GeO8SiSn2 (space group No. 35); HSE06@PBE; computed max. energy gap near EF 3.318 eV; computed gap between the highest occupied and lowest unoccupied levels 3.318 eV
Bi2Br3I3 (space group No. 8), two-dimensional (2D) nanosheet, thickness of 2 layers; PBE+D3(BJ) (remark: doubtful); electron affinity (EA) 3.99 eV
In2GaAl2As5 (space group R3m); PBE (remark: without LO-TO splitting); ω_max(Γ) 355 cm-1
GeO4Sn (space group No. 14), Va_{Ge}^×, 36 atoms per supercell; PBE; total spin magnetic moment of the cell 4 μ_B; largest atomic spin magnetic moment 0.450 μ_B
MoTe4W, Sb_{Te} (site 2 of 4) in a sheet, 1 of 24 replaced; PBE; lattice parameter a 3.458 Å; b 6.349 Å; vertical distance between the top and bottom atoms 4.265 Å; average distance from the dopant site to its 3 nearest neighbors 2.775 Å; areal strain based on area per atom -0.736 %
In5P3Sb2 (space group Imm2), (100) surface, 4.3 Å film; PBEsol; surface formation energy 0.45 J m⁻²
C2SiW (space group No. 156), (11-20) surface, 4.6 Å thick; r2SCAN; workfunction 4.43 eV
CN2TiW2 (space group No. 187), (11-20) surface, 5.7 Å thick; r2SCAN; surface formation energy 3.49 J m⁻²